Task: estimate the DFT (r2SCAN) result for Li2MgNi3H9 in P-3m1, no. 164 (+1.5% biaxial strain in the (0001) plane).
Answer: out-of-plane strain normal to (0001) -1.153 %

Task: estimate the PET-OMAD-S (machine-learned potential) result for SnGe3Pb6 in I-4m2.
Answer: formation enthalpy 0.25 eV atom⁻¹

Q: What does AM05 give for ScPd2Ga4 in R-3m, no. 166?
A: The N(E) within ~0.2 eV of E_F is 0.350 states/eV per atom.

Task: estimate the SevenNet-0 (machine-learned potential) result for SrAu3Ni2 in P6/mmm, no. 191.
Answer: shear modulus (VRH average) 40.27 GPa, VRH Young's modulus 109.3 GPa, C11 176.5 GPa, C12 92.41 GPa, C13 96.95 GPa and C33 232.3 GPa

Task: estimate the MACE-MPA-0 (machine-learned potential) result for Hg2Be3Se3Te2 in Cm, no. 8.
Answer: volume 24.1 Å3/atom

Q: What does rev-vdW-DF2 give for AuSnBi in I4mm?
A: The N(E) within ~0.2 eV of E_F is 0.386 states/eV per atom and the mean Fermi speed is 8.966 10⁵ m/s.

Q: What does EAM (force field) give for Fe2Ni3Cu in P4/mmm, no. 123 (-0.75% biaxial strain in the (110) plane)?
A: The elastic strain energy is 0.532 meV per atom and the average of the two in-plane principal stresses (tension taken as positive) is -1.034 GPa.

Q: What does DFT-PBEsol give for Sr4Au4AsPBi2 in P3m1?
A: The formation enthalpy is -0.77 eV atom⁻¹.

Task: estimate the DFT-PBEsol result for Co2ZnGa in I4/mmm, no. 139.
Answer: bulk modulus B 163 GPa

Q: What does HSE06+BSE give for La3Y2LuO9 in P3m1 (-2.25% biaxial strain in the (10-10) plane)?
A: The n(589 nm) with excitonic effects is 2.163.

Task: estimate the rev-vdW-DF2 result for Pd2GeSe6 in C2/m, no. 12.
Answer: formation enthalpy -0.27 eV atom⁻¹

Task: estimate the optB88-vdW result for Cd2Zn2SSe3 in R3m.
Answer: harmonic mean of the directional hole effective masses 0.241 m₀

Q: What does DFT-PBEsol give for K2AlF6 in P-3m1, no. 164 (at 20 GPa)?
A: The calculated band-gap energy is 0.00 eV.

Q: What does r2SCAN+D3(BJ) give for TiSnPtTe6 in R3, no. 146?
A: The ρ is 7.291 g/cc, the mean nearest-neighbour distance is 2.741 Å, the unit-cell edge length a is 7.083 Å, the unit-cell parameter c is 17.73 Å and the mean distance between the tellurium site and the 3 closest atoms is 2.820 Å.

Q: What does PET-OMat-S (machine-learned potential) give for Na3GaI4 in I4/mmm, no. 139?
A: The volume is 35.5 Å3/atom.

Experimentally, Cu3AsS4 (enargite, Pmn21) has a formation enthalpy of -179 kJ/mol, or -0.2319 eV/atom (298.15 K).
Q: What does DFT-PBEsol give for Cu3AsS4 in P-43m?
A: The formation enthalpy is -0.23 eV atom⁻¹.